We ran DFT-r2SCAN on Mg substituted for Cu at the (211) twin boundary of θ-phase CuAl2 (substituting for Cu 2.8 Å from the boundary plane, one solute atom per 0.74 nm²) (remark: not checked against measurements; a lower, rearranged form isn't counted) and found that its segregation energy from a substitutional site in bulk CuAl2 (negative if bound) is 0.09 eV.